Simulation summary

Within HSE06-D3(BJ)//r2SCAN+rVV10, the reaction Ca(CO)* + CO(g) → Ca(CO)2* at a top Ca atom (originally bonded to 7 F) on CaF2 (111) (simulation cell with a 1.52 nm² cross-section parallel to the surface) (remark: not checked against measurements; a state may be metastable) is found to have a reaction energy for uptake of the ligand of 2.78 eV.
Within RPBE//r2SCAN+rVV10, the reaction Si(SCH3)3* + CH3SH(g) → Si(SCH3)4* + H* (on O) at a top Si atom (originally bonded to 4 O) on amorphous SiO2 with 1.4 free OH groups per square nanometre (simulation cell with a 1.45 nm² cross-section parallel to the surface) (remark: not checked against measurements; a state is an ion pair, not a neutral adsorbed molecule; a state may be metastable; one patch of a glass that a learned potential made; the site is in a strained three-membered ring; the surface is metastable, as it has a lower form) is found to have a reaction energy for uptake of the ligand of 0.74 eV.
The reaction Hf(OCH3)2* + F* + CH3OH(g) → Hf(OCH3)3* + HF(g) at a top Hf atom (originally bonded to 6 F) on amorphous HfF4 (1.39 nm² cell) was studied in HSE06-D3(BJ)//r2SCAN+rVV10 (remark: not checked against measurements; one site of one small amorphous model), where its reaction energy for uptake of the ligand equals 0.24 eV.
The reaction Sn(tfac)3* + F* + Htfac(g) → Sn(tfac)4* + HF(g) (tfac = trifluoroacetylacetonate) at a top Sn atom (originally bonded to 5 O and 1 F) on fluorinated rutile SnO2(110) slab with 9.3 surface F per nm² (simulation cell with a 1.29 nm² cross-section parallel to the surface) was studied in ωB97M-V//r2SCAN+rVV10 (remark: not checked against measurements; a state may be metastable; crowded by its periodic images; sensitive to the slab's thickness; the last uptake includes an O atom's return to its site), where its reaction energy for uptake of the ligand equals 1.24 eV.